Relaxed structures from a DFT study of P on N's site next to interstitial Ga in GaN (P63mc)

They can include metastable forms and reference structures, such as a clean host or a free molecule. Learned potentials proposed many of the starting structures, and made any amorphous part.

A periodic cell (Ga79N77P, charge +1), relaxed in HSE06:
157
Lattice="11.1438 -2.7574 5.1846 -1.592 -8.2721 10.3692 6.3679 -5.5148 -10.3692" pbc="T T T"
N 7.974 -6.426 -8.44
Ga 6.386 -7.368 -7.841
N 6.395 -7.377 -5.905
N 4.773 -4.605 -5.868
N 9.575 -7.349 -5.817
N 12.731 -7.322 -5.747
Ga 4.759 -6.511 -5.381
Ga 7.964 -6.451 -5.274
Ga 6.377 -9.189 -5.205
Ga 11.132 -6.411 -5.157
N 4.725 -6.578 -3.479
N 6.426 -3.566 -3.513
N 12.72 -9.19 -3.257
N 7.948 -6.46 -3.324
N 3.184 -3.684 -3.305
N 6.371 -9.217 -3.246
N 9.55 -9.187 -3.231
N 15.921 -9.199 -3.242
N 11.123 -6.417 -3.21
Ga 4.827 -4.637 -3.143
Ga 7.986 -4.553 -2.957
Ga 14.302 -10.122 -2.652
Ga 6.337 -7.379 -2.731
Ga 4.77 -10.113 -2.606
Ga 7.969 -10.111 -2.602
Ga 11.142 -10.114 -2.607
Ga 9.533 -7.35 -2.605
Ga 12.716 -7.362 -2.616
Ga 15.915 -7.356 -2.64
Ga 5.867 -5.268 -1.246
N 4.76 -10.114 -0.651
N 7.948 -10.087 -0.65
N 11.152 -10.129 -0.653
N 14.279 -10.136 -0.72
N 3.152 -7.367 -0.651
N 12.716 -7.362 -0.664
P 7.985 -4.522 -0.667
N 6.369 -12.868 -0.639
N 9.57 -7.405 -0.641
N 6.272 -7.315 -0.643
N 11.223 -4.584 -0.632
N 3.195 -1.863 -0.636
Ga 14.297 -6.427 -0.089
Ga 4.778 -11.952 -0.006
Ga 11.152 -11.955 -0.013
Ga 7.954 -11.929 -0.02
Ga 14.322 -11.944 -0.017
Ga 6.343 -9.213 -0.024
Ga 9.578 -9.233 -0.008
Ga 12.733 -9.198 -0.024
Ga 11.144 -6.432 0
Ga 1.607 -0.921 -0.012
Ga 7.987 -6.647 0.119
N 4.743 -4.634 0.133
Ga 3.115 -3.666 0.097
Ga 4.594 -6.613 0.321
Ga 6.247 -3.393 0.36
N 14.322 -11.962 1.943
N 4.78 -11.936 1.944
N 7.975 -11.935 1.928
N 11.152 -11.948 1.939
N 3.167 -9.188 1.927
N 6.383 -9.181 1.918
N 9.566 -9.194 1.943
N 12.738 -9.199 1.936
N 9.559 -14.704 1.956
N 7.963 -6.469 2.031
N 1.596 -6.437 1.965
N 11.16 -6.439 1.956
N 9.617 -3.658 2.034
N 3.114 -3.644 2.05
N 4.752 -6.536 2.179
N 6.402 -3.612 2.209
Ga 6.388 -12.864 2.534
Ga 4.776 -10.076 2.533
Ga 14.328 -10.119 2.549
Ga 9.562 -12.859 2.569
Ga 12.736 -12.864 2.581
Ga 7.969 -10.101 2.565
Ga 11.151 -10.117 2.584
Ga 9.587 -7.373 2.62
Ga 12.762 -7.369 2.578
Ga 1.565 -4.602 2.633
Ga 4.738 -4.602 2.58
Ga 8.006 -4.599 2.634
Ga 11.196 -4.613 2.626
Ga 3.186 -1.819 2.615
Ga 3.119 -7.403 2.699
Ga 6.387 -7.398 2.691
Ga 6.377 -1.756 2.708
N 6.41 -12.87 4.48
N 9.576 -12.869 4.515
N 12.724 -12.877 4.534
N 1.628 -10.104 4.524
N 7.965 -10.086 4.512
N 11.14 -10.113 4.538
N 4.791 -10.043 4.461
N 12.743 -7.363 4.535
N 14.325 -15.618 4.571
N 3.163 -7.367 4.618
N 6.384 -7.364 4.61
N 9.567 -7.361 4.556
N 1.591 -4.607 4.575
N 4.766 -4.607 4.559
N 7.979 -4.607 4.575
N 11.163 -4.607 4.565
Ga 4.812 -11.892 4.961
Ga 8.007 -11.922 5.099
Ga 12.737 -14.697 5.209
Ga 14.296 -11.972 5.164
Ga 11.146 -11.947 5.179
Ga 3.207 -9.206 5.201
Ga 6.379 -9.202 5.202
Ga 9.555 -9.194 5.186
Ga 12.71 -9.193 5.191
Ga 1.589 -6.43 5.221
Ga 4.776 -6.435 5.195
Ga 7.977 -6.444 5.199
Ga 11.151 -6.449 5.184
Ga 3.191 -3.678 5.182
Ga 6.358 -3.682 5.16
Ga 9.564 -3.681 5.181
N 8.032 -11.912 7.04
N 12.726 -14.705 7.148
N 11.153 -11.944 7.132
N 3.199 -9.203 7.149
N 9.561 -9.188 7.137
N 11.139 -6.453 7.125
N 4.777 -6.441 7.147
N 7.961 -6.45 7.136
N 6.38 -9.201 7.156
N 1.593 -6.437 7.161
Ga 9.563 -12.852 7.775
Ga 12.735 -12.868 7.761
Ga 1.625 -10.139 7.779
Ga 4.787 -10.126 7.761
Ga 7.978 -10.108 7.773
Ga 11.142 -10.109 7.78
Ga 0.009 -7.36 7.782
Ga 3.189 -7.357 7.773
Ga 6.37 -7.358 7.774
Ga 9.55 -7.351 7.77
N 11.155 -10.105 9.738
N 4.742 -10.042 9.74
N 8.013 -10.043 9.736
N 6.371 -7.359 9.728
N 3.172 -7.326 9.724
N 9.561 -7.323 9.722
Ga 11.217 -11.941 10.378
Ga 6.385 -9.176 10.377
Ga 3.15 -9.138 10.371
Ga 9.594 -9.135 10.373
Ga 8.231 -11.79 10.5
N 11.181 -11.96 12.332
N 6.375 -9.193 12.334
N 9.564 -9.193 12.327
Ga 7.971 -10.083 13.001

A periodic cell (Ga79N77P, charge +2, net moment 1 μB), relaxed in HSE06:
157
Lattice="11.1438 -2.7574 5.1846 -1.592 -8.2721 10.3692 6.3679 -5.5148 -10.3692" pbc="T T T"
N 7.969 -6.429 -8.417
Ga 6.374 -7.36 -7.816
N 6.379 -7.367 -5.864
N 9.576 -7.361 -5.836
N 12.731 -7.333 -5.764
N 4.762 -4.594 -5.818
Ga 4.76 -6.486 -5.319
Ga 7.978 -6.455 -5.282
Ga 6.379 -9.205 -5.226
Ga 9.553 -9.188 -5.168
Ga 11.134 -6.417 -5.167
N 4.737 -6.502 -3.35
N 6.382 -3.597 -3.408
N 6.366 -9.251 -3.262
N 7.971 -6.475 -3.331
N 3.134 -3.651 -3.288
N 9.549 -9.193 -3.219
N 12.725 -9.188 -3.232
N 15.915 -9.191 -3.223
N 11.127 -6.416 -3.215
Ga 4.745 -4.568 -3.131
Ga 8.017 -4.565 -2.955
Ga 6.378 -7.443 -2.782
Ga 4.758 -10.121 -2.593
Ga 7.974 -10.125 -2.591
Ga 11.145 -10.116 -2.593
Ga 14.308 -10.117 -2.618
Ga 9.554 -7.359 -2.596
Ga 12.716 -7.356 -2.605
Ga 15.909 -7.351 -2.614
Ga 6.083 -5.447 -1.343
N 14.296 -10.123 -0.673
N 12.71 -7.357 -0.653
N 6.361 -12.861 -0.627
N 4.756 -10.112 -0.641
N 7.945 -10.086 -0.641
N 11.156 -10.13 -0.642
N 3.13 -7.373 -0.638
N 9.583 -7.412 -0.636
N 6.29 -7.326 -0.64
N 11.227 -4.58 -0.629
P 8.023 -4.523 -0.645
N 3.181 -1.843 -0.633
N 4.722 -4.632 -0.32
Ga 14.272 -6.405 -0.086
Ga 4.771 -11.951 0.012
Ga 11.151 -11.956 -0.003
Ga 7.948 -11.929 -0.004
Ga 14.32 -11.947 -0.004
Ga 6.338 -9.225 -0.007
Ga 9.58 -9.24 0.002
Ga 12.728 -9.193 -0.009
Ga 11.142 -6.425 0.011
Ga 3.104 -3.661 0.036
Ga 1.592 -0.91 0.006
Ga 8.023 -6.665 0.15
Ga 4.569 -6.548 0.257
Ga 6.193 -3.435 0.265
N 7.965 -11.931 1.945
N 11.148 -11.947 1.948
N 3.175 -9.18 1.944
N 6.368 -9.172 1.931
N 12.73 -9.191 1.949
N 9.554 -14.699 1.956
N 14.322 -11.952 1.955
N 4.774 -11.937 1.967
N 9.558 -9.188 1.951
N 7.957 -6.467 2.044
N 1.591 -6.433 1.964
N 11.138 -6.428 1.964
N 3.164 -3.672 1.984
N 9.599 -3.651 2.039
N 4.749 -6.468 2.113
N 6.35 -3.638 2.127
Ga 6.382 -12.861 2.558
Ga 9.557 -12.858 2.576
Ga 12.729 -12.866 2.593
Ga 4.772 -10.082 2.561
Ga 7.961 -10.093 2.575
Ga 11.14 -10.117 2.591
Ga 14.301 -10.121 2.583
Ga 9.577 -7.371 2.64
Ga 12.722 -7.364 2.59
Ga 1.583 -4.599 2.61
Ga 7.98 -4.59 2.62
Ga 11.179 -4.604 2.641
Ga 3.193 -1.834 2.592
Ga 3.13 -7.381 2.678
Ga 6.364 -7.378 2.676
Ga 4.739 -4.591 2.662
Ga 6.366 -1.778 2.681
N 6.397 -12.862 4.516
N 9.571 -12.871 4.52
N 12.722 -12.876 4.545
N 1.625 -10.091 4.53
N 4.789 -10.058 4.498
N 7.959 -10.08 4.52
N 11.126 -10.113 4.543
N 12.716 -7.36 4.54
N 14.321 -15.614 4.583
N 3.172 -7.357 4.601
N 6.368 -7.355 4.599
N 9.555 -7.353 4.572
N 1.603 -4.6 4.556
N 4.768 -4.601 4.594
N 7.965 -4.595 4.565
N 11.151 -4.598 4.578
Ga 4.8 -11.897 5.017
Ga 8.011 -11.914 5.101
Ga 12.73 -14.698 5.214
Ga 14.294 -11.973 5.182
Ga 11.142 -11.946 5.184
Ga 3.204 -9.192 5.203
Ga 6.377 -9.191 5.205
Ga 9.547 -9.189 5.194
Ga 12.688 -9.193 5.196
Ga 1.593 -6.426 5.213
Ga 4.773 -6.437 5.216
Ga 7.963 -6.432 5.2
Ga 11.135 -6.437 5.199
Ga 6.365 -3.674 5.19
Ga 9.551 -3.674 5.193
N 8.034 -11.904 7.043
N 11.152 -11.937 7.136
N 9.557 -9.183 7.142
N 7.956 -6.438 7.143
N 11.145 -6.442 7.142
N 12.726 -14.699 7.161
N 3.188 -9.194 7.152
N 6.374 -9.2 7.159
N 1.59 -6.438 7.157
N 4.776 -6.442 7.16
Ga 9.569 -12.851 7.777
Ga 12.735 -12.856 7.766
Ga 1.601 -10.099 7.787
Ga 4.778 -10.097 7.782
Ga 7.976 -10.1 7.781
Ga 11.138 -10.103 7.785
Ga 3.184 -7.35 7.783
Ga 6.371 -7.355 7.786
Ga -0.001 -7.349 7.791
Ga 9.547 -7.347 7.771
N 11.154 -10.094 9.741
N 4.735 -10.035 9.744
N 8.01 -10.039 9.742
N 6.371 -7.359 9.738
N 3.167 -7.318 9.732
N 9.555 -7.321 9.723
Ga 11.215 -11.927 10.382
Ga 6.379 -9.179 10.389
Ga 3.145 -9.129 10.377
Ga 9.592 -9.128 10.379
Ga 8.262 -11.768 10.516
N 11.157 -11.944 12.335
N 6.368 -9.195 12.342
N 9.552 -9.191 12.332
Ga 7.962 -10.079 13.014

A periodic cell (Ga79N77P, charge +3), relaxed in HSE06:
157
Lattice="11.1438 -2.7574 5.1846 -1.592 -8.2721 10.3692 6.3679 -5.5148 -10.3692" pbc="T T T"
N 8.051 -6.386 -8.331
Ga 6.543 -7.256 -7.621
N 6.378 -7.35 -5.758
N 9.557 -7.357 -5.794
N 12.732 -7.348 -5.82
N 4.775 -4.609 -5.822
Ga 9.529 -9.192 -5.171
Ga 11.14 -6.423 -5.171
Ga 6.37 -9.204 -5.145
Ga 4.771 -6.424 -5.146
Ga 7.988 -6.419 -5.135
N 6.366 -9.192 -3.214
N 9.534 -9.193 -3.23
N 12.686 -9.174 -3.231
N 15.868 -9.231 -3.194
N 4.779 -6.431 -3.213
N 7.957 -6.436 -3.209
N 11.136 -6.43 -3.222
N 3.197 -3.669 -3.236
N 6.368 -3.67 -3.228
Ga 4.782 -10.116 -2.581
Ga 7.953 -10.114 -2.583
Ga 11.101 -10.108 -2.582
Ga 6.369 -7.355 -2.575
Ga 9.544 -7.357 -2.59
Ga 12.721 -7.331 -2.591
Ga 15.92 -7.297 -2.562
Ga 4.783 -4.59 -2.584
Ga 7.948 -4.601 -2.59
Ga 14.176 -10.036 -2.452
N 6.414 -12.828 -0.626
N 4.794 -10.114 -0.636
N 7.972 -10.093 -0.639
N 11.144 -10.106 -0.639
N 14.317 -10.115 -0.576
N 3.224 -7.394 -0.645
N 6.375 -7.352 -0.626
N 9.546 -7.357 -0.644
N 12.753 -7.366 -0.647
N 4.794 -4.593 -0.636
N 7.951 -4.602 -0.644
N 11.144 -4.595 -0.627
N 3.251 -1.831 -0.632
Ga 11.146 -6.462 -0.058
Ga 14.321 -11.959 0.042
Ga 4.813 -11.928 0.004
Ga 8.004 -11.908 0.003
Ga 11.154 -11.938 -0.003
Ga 3.204 -9.212 -0.002
Ga 6.377 -9.19 -0.007
Ga 9.553 -9.186 -0.001
Ga 12.71 -9.187 0.032
Ga 4.784 -6.433 -0.011
Ga 7.962 -6.434 -0.008
Ga 14.329 -6.431 -0.001
Ga 3.23 -3.667 0.004
Ga 6.376 -3.669 -0.008
Ga 1.812 -0.802 0.115
N 11.148 -11.943 1.946
N 3.183 -9.201 1.948
N 6.363 -9.208 1.946
N 11.152 -6.486 1.893
N 1.584 -6.438 1.945
N 4.757 -6.43 1.942
N 9.506 -3.645 1.892
N 9.575 -14.697 1.954
N 4.781 -11.97 1.956
N 14.333 -11.959 1.969
N 7.978 -11.937 1.955
N 9.552 -9.196 1.954
N 12.739 -9.21 1.962
N 7.953 -6.436 1.972
N 3.168 -3.665 1.955
N 6.352 -3.667 1.951
Ga 11.121 -4.608 2.294
Ga 6.332 -7.373 2.533
Ga 9.554 -7.366 2.546
Ga 12.769 -7.372 2.537
Ga 7.94 -4.584 2.543
Ga 9.564 -12.86 2.594
Ga 12.73 -12.853 2.594
Ga 6.401 -12.81 2.638
Ga 4.771 -10.113 2.589
Ga 7.962 -10.106 2.587
Ga 11.142 -10.114 2.592
Ga 14.338 -10.122 2.595
Ga 3.183 -7.368 2.59
Ga 1.642 -4.632 2.621
Ga 4.77 -4.6 2.581
Ga 3.256 -1.841 2.639
Ga 6.382 -1.828 2.587
N 14.287 -15.45 4.5
N 9.546 -12.866 4.549
N 12.717 -12.815 4.542
N 1.6 -10.121 4.531
N 4.757 -10.129 4.539
N 7.934 -10.134 4.542
N 12.872 -7.475 4.501
N 3.16 -7.362 4.539
N 6.279 -7.401 4.5
N 1.574 -4.597 4.547
N 4.733 -4.603 4.535
N 7.876 -4.591 4.548
N 6.361 -12.868 4.573
N 11.136 -10.101 4.551
N 9.513 -7.413 4.551
P 11.106 -4.615 4.572
Ga 7.817 -6.51 5.007
Ga 11.274 -6.828 5.115
Ga 9.269 -3.37 5.117
Ga 12.673 -14.61 5.184
Ga 4.77 -11.952 5.2
Ga 7.954 -11.963 5.197
Ga 11.124 -11.938 5.187
Ga 9.513 -9.263 5.188
Ga 12.79 -9.297 5.181
Ga 3.178 -9.198 5.182
Ga 6.34 -9.233 5.171
Ga 1.583 -6.442 5.194
Ga 4.723 -6.434 5.173
Ga 6.275 -3.664 5.187
Ga 9.647 -5.464 6.317
N 12.736 -14.717 7.13
N 7.952 -11.959 7.147
N 11.142 -11.963 7.139
N 3.189 -9.186 7.133
N 6.38 -9.177 7.121
N 9.547 -9.24 7.138
N 1.599 -6.434 7.14
N 4.791 -6.424 7.123
N 8.074 -6.368 7.077
N 11.086 -6.462 7.176
Ga 9.546 -12.868 7.781
Ga 12.739 -12.867 7.773
Ga 1.6 -10.105 7.774
Ga 4.774 -10.107 7.771
Ga 7.941 -10.137 7.777
Ga 11.156 -10.14 7.778
Ga 0.017 -7.363 7.785
Ga 3.187 -7.355 7.776
Ga 6.335 -7.367 7.765
Ga 9.542 -7.523 7.92
N 4.809 -10.106 9.718
N 7.967 -10.094 9.719
N 11.145 -10.107 9.721
N 3.206 -7.345 9.727
N 6.389 -7.334 9.697
N 9.546 -7.371 9.795
Ga 7.933 -11.936 10.311
Ga 11.168 -11.945 10.329
Ga 3.246 -9.18 10.368
Ga 6.379 -9.179 10.354
Ga 9.561 -9.228 10.403
N 11.164 -11.943 12.283
N 6.363 -9.168 12.303
N 9.572 -9.201 12.338
Ga 7.954 -10.074 12.905

A periodic cell (Ga79N77P, charge +3), relaxed in HSE06:
157
Lattice="11.1438 -2.7574 5.1846 -1.592 -8.2721 10.3692 6.3679 -5.5148 -10.3692" pbc="T T T"
N 7.963 -6.432 -8.404
Ga 6.364 -7.353 -7.796
N 6.366 -7.364 -5.822
N 9.572 -7.368 -5.845
N 12.731 -7.345 -5.789
N 4.753 -4.587 -5.819
Ga 6.381 -9.233 -5.266
Ga 7.981 -6.46 -5.284
Ga 9.557 -9.194 -5.175
Ga 4.787 -6.425 -5.232
Ga 11.139 -6.424 -5.184
N 6.369 -9.33 -3.297
N 7.953 -6.477 -3.304
N 6.326 -3.66 -3.301
N 3.053 -3.6 -3.298
N 9.55 -9.197 -3.225
N 12.737 -9.191 -3.226
N 15.917 -9.19 -3.223
N 4.848 -6.387 -3.166
N 11.125 -6.421 -3.227
Ga 8.048 -4.546 -2.993
Ga 6.419 -7.563 -2.841
Ga 4.612 -4.439 -2.85
Ga 7.995 -10.161 -2.594
Ga 4.744 -10.147 -2.594
Ga 11.156 -10.118 -2.594
Ga 14.325 -10.107 -2.588
Ga 9.567 -7.369 -2.591
Ga 12.721 -7.355 -2.607
Ga 15.906 -7.352 -2.61
Ga 6.21 -5.593 -1.475
N 12.712 -7.355 -0.655
N 6.317 -7.349 -0.673
N 4.749 -4.626 -0.669
P 8.011 -4.562 -0.659
N 6.362 -12.863 -0.631
N 4.757 -10.121 -0.646
N 7.953 -10.096 -0.646
N 11.172 -10.131 -0.643
N 14.341 -10.096 -0.619
N 3.127 -7.38 -0.632
N 9.593 -7.424 -0.639
N 11.223 -4.585 -0.643
N 3.179 -1.836 -0.642
Ga 14.275 -6.403 -0.084
Ga 4.768 -11.962 0.014
Ga 11.158 -11.957 -0.006
Ga 7.948 -11.94 0.002
Ga 14.331 -11.938 -0.003
Ga 6.341 -9.258 -0.008
Ga 9.592 -9.252 0.001
Ga 12.739 -9.187 -0.004
Ga 11.146 -6.428 0.007
Ga 3.105 -3.657 -0.006
Ga 1.581 -0.908 0.012
Ga 8.048 -6.698 0.172
Ga 4.587 -6.535 0.179
Ga 6.185 -3.454 0.176
N 9.551 -14.698 1.948
N 11.154 -11.946 1.943
N 3.187 -9.184 1.947
N 6.362 -9.175 1.926
N 9.564 -9.19 1.948
N 3.191 -3.684 1.929
N 4.773 -11.945 1.968
N 7.959 -11.936 1.953
N 14.342 -11.928 1.956
N 12.753 -9.183 1.954
N 7.949 -6.475 2.046
N 1.592 -6.435 1.952
N 4.756 -6.439 2.037
N 11.109 -6.423 1.957
N 9.573 -3.66 2.006
N 6.329 -3.647 2.049
Ga 6.374 -12.86 2.579
Ga 9.561 -12.858 2.571
Ga 12.736 -12.858 2.59
Ga 4.773 -10.099 2.578
Ga 7.963 -10.093 2.57
Ga 11.15 -10.119 2.588
Ga 14.323 -10.106 2.608
Ga 3.142 -7.373 2.644
Ga 9.567 -7.376 2.648
Ga 12.676 -7.356 2.588
Ga 1.596 -4.602 2.583
Ga 7.959 -4.592 2.598
Ga 11.158 -4.601 2.632
Ga 3.195 -1.839 2.575
Ga 6.35 -7.377 2.658
Ga 4.748 -4.588 2.657
Ga 6.362 -1.789 2.65
N 9.572 -12.874 4.515
N 12.727 -12.877 4.54
N 1.623 -10.089 4.525
N 4.788 -10.087 4.527
N 7.959 -10.077 4.513
N 11.126 -10.114 4.536
N 12.713 -7.361 4.536
N 1.617 -4.604 4.529
N 7.959 -4.593 4.544
N 14.319 -15.622 4.573
N 6.379 -12.859 4.557
N 3.184 -7.356 4.572
N 6.361 -7.356 4.583
N 9.553 -7.35 4.577
N 4.774 -4.601 4.581
N 11.146 -4.595 4.57
Ga 4.76 -11.918 5.086
Ga 8.016 -11.91 5.085
Ga 12.727 -14.703 5.202
Ga 14.299 -11.983 5.189
Ga 11.145 -11.949 5.176
Ga 3.202 -9.188 5.191
Ga 6.375 -9.191 5.197
Ga 9.548 -9.189 5.187
Ga 12.683 -9.196 5.192
Ga 1.601 -6.433 5.191
Ga 4.773 -6.437 5.212
Ga 7.955 -6.426 5.195
Ga 11.131 -6.428 5.204
Ga 6.371 -3.676 5.193
Ga 9.544 -3.678 5.191
N 8.044 -11.896 7.034
N 11.155 -11.938 7.127
N 3.183 -9.199 7.142
N 9.558 -9.182 7.134
N 1.595 -6.458 7.14
N 7.955 -6.426 7.145
N 11.151 -6.433 7.148
N 12.725 -14.699 7.151
N 6.371 -9.203 7.151
N 4.777 -6.442 7.154
Ga 9.58 -12.857 7.765
Ga 12.738 -12.857 7.76
Ga 1.566 -10.051 7.778
Ga 4.776 -10.088 7.784
Ga 7.979 -10.089 7.772
Ga 11.14 -10.104 7.775
Ga 3.189 -7.355 7.779
Ga 6.373 -7.352 7.783
Ga -0.01 -7.343 7.784
Ga 9.546 -7.347 7.758
N 11.153 -10.094 9.73
N 4.738 -10.024 9.735
N 8.001 -10.049 9.73
N 6.383 -7.352 9.735
N 3.171 -7.316 9.729
N 9.548 -7.331 9.709
Ga 11.213 -11.925 10.369
Ga 6.382 -9.172 10.386
Ga 3.146 -9.125 10.373
Ga 9.589 -9.135 10.369
Ga 8.275 -11.766 10.495
N 11.126 -11.928 12.321
N 6.367 -9.189 12.335
N 9.538 -9.203 12.321
Ga 7.95 -10.089 13.005

A periodic cell (Ga79N77P, charge +2, net moment 1 μB), relaxed in HSE06:
157
Lattice="11.1438 -2.7574 5.1846 -1.592 -8.2721 10.3692 6.3679 -5.5148 -10.3692" pbc="T T T"
N 8.053 -6.383 -8.34
Ga 6.54 -7.257 -7.631
N 9.553 -7.356 -5.798
N 6.377 -7.35 -5.76
N 12.72 -7.335 -5.823
N 4.777 -4.6 -5.815
Ga 9.527 -9.193 -5.173
Ga 11.135 -6.42 -5.175
Ga 6.369 -9.205 -5.148
Ga 4.77 -6.421 -5.15
Ga 7.983 -6.42 -5.14
N 6.364 -9.192 -3.215
N 9.534 -9.192 -3.231
N 12.687 -9.177 -3.238
N 15.869 -9.215 -3.161
N 4.776 -6.432 -3.215
N 7.956 -6.436 -3.213
N 11.136 -6.43 -3.226
N 3.191 -3.669 -3.237
N 6.363 -3.673 -3.229
Ga 4.78 -10.119 -2.58
Ga 7.952 -10.114 -2.588
Ga 11.103 -10.114 -2.588
Ga 6.366 -7.355 -2.58
Ga 9.544 -7.357 -2.596
Ga 12.723 -7.336 -2.598
Ga 15.919 -7.306 -2.562
Ga 4.777 -4.592 -2.588
Ga 7.946 -4.6 -2.596
Ga 14.162 -10.054 -2.436
N 9.548 -7.356 -0.653
N 12.754 -7.366 -0.654
N 7.949 -4.6 -0.653
N 6.42 -12.812 -0.629
N 4.793 -10.115 -0.633
N 7.971 -10.088 -0.645
N 11.148 -10.109 -0.643
N 14.312 -10.111 -0.557
N 3.221 -7.391 -0.643
N 6.373 -7.353 -0.633
N 4.785 -4.598 -0.642
N 11.149 -4.592 -0.64
N 3.268 -1.833 -0.637
Ga 11.15 -6.457 -0.066
Ga 14.311 -11.964 0.044
Ga 4.805 -11.937 0.004
Ga 8.003 -11.902 0.002
Ga 11.148 -11.941 0.007
Ga 3.203 -9.211 -0.004
Ga 6.375 -9.188 -0.005
Ga 9.556 -9.189 -0.015
Ga 12.707 -9.183 0.037
Ga 4.784 -6.434 -0.009
Ga 7.962 -6.434 -0.017
Ga 14.328 -6.428 -0.002
Ga 3.216 -3.669 0.001
Ga 6.365 -3.669 -0.021
Ga 1.822 -0.797 0.095
N 3.188 -9.199 1.947
N 6.367 -9.199 1.948
N 9.554 -9.211 1.93
N 11.157 -6.481 1.876
N 1.591 -6.441 1.946
N 4.766 -6.431 1.944
N 7.958 -6.433 1.949
N 6.338 -3.66 1.927
N 9.514 -3.645 1.876
N 9.574 -14.695 1.953
N 4.78 -11.965 1.957
N 14.331 -11.961 1.976
N 7.976 -11.934 1.955
N 11.146 -11.945 1.954
N 12.736 -9.207 1.968
N 3.166 -3.666 1.954
Ga 11.142 -4.596 2.291
Ga 9.56 -7.376 2.519
Ga 12.761 -7.367 2.548
Ga 7.933 -4.575 2.516
Ga 9.56 -12.86 2.596
Ga 12.73 -12.861 2.596
Ga 6.398 -12.811 2.633
Ga 4.777 -10.11 2.589
Ga 7.963 -10.103 2.586
Ga 11.14 -10.116 2.595
Ga 14.335 -10.122 2.597
Ga 3.189 -7.365 2.59
Ga 6.351 -7.361 2.551
Ga 1.63 -4.628 2.62
Ga 4.768 -4.598 2.579
Ga 3.252 -1.842 2.632
Ga 6.378 -1.831 2.587
N 14.286 -15.475 4.512
N 9.542 -12.864 4.549
N 12.722 -12.828 4.544
N 1.608 -10.12 4.523
N 4.77 -10.117 4.54
N 7.932 -10.139 4.54
N 9.529 -7.477 4.479
N 12.85 -7.467 4.51
N 3.176 -7.358 4.539
N 6.329 -7.371 4.517
N 4.726 -4.601 4.534
P 11.149 -4.593 4.539
N 7.831 -4.546 4.476
N 6.358 -12.868 4.57
N 11.145 -10.12 4.55
N 1.576 -4.599 4.552
Ga 7.9 -6.463 5.015
Ga 11.231 -6.782 5.094
Ga 9.291 -3.433 5.097
Ga 12.681 -14.629 5.182
Ga 7.95 -11.961 5.194
Ga 4.771 -11.943 5.198
Ga 11.13 -11.948 5.185
Ga 9.521 -9.271 5.174
Ga 12.783 -9.284 5.18
Ga 3.185 -9.194 5.18
Ga 6.355 -9.208 5.175
Ga 1.592 -6.442 5.191
Ga 4.75 -6.433 5.178
Ga 6.272 -3.656 5.172
Ga 9.608 -5.485 6.387
N 12.735 -14.715 7.13
N 7.951 -11.96 7.143
N 11.145 -11.962 7.137
N 3.191 -9.187 7.131
N 6.371 -9.184 7.126
N 9.546 -9.24 7.131
N 1.598 -6.432 7.138
N 4.78 -6.43 7.129
N 11.098 -6.469 7.206
N 7.983 -6.422 7.204
Ga 9.548 -12.867 7.773
Ga 12.743 -12.869 7.766
Ga 1.6 -10.103 7.77
Ga 4.775 -10.108 7.768
Ga 7.938 -10.133 7.771
Ga 11.156 -10.134 7.77
Ga 0.019 -7.365 7.783
Ga 3.184 -7.354 7.775
Ga 6.333 -7.37 7.791
Ga 9.519 -7.527 7.935
N 4.811 -10.107 9.714
N 7.969 -10.093 9.714
N 11.149 -10.1 9.712
N 3.201 -7.344 9.728
N 6.369 -7.348 9.734
N 9.544 -7.377 9.814
Ga 7.937 -11.935 10.303
Ga 11.177 -11.94 10.313
Ga 3.251 -9.18 10.367
Ga 6.379 -9.187 10.365
Ga 9.563 -9.232 10.408
N 11.184 -11.931 12.252
N 6.365 -9.178 12.313
N 9.569 -9.205 12.343
Ga 7.956 -10.087 12.919
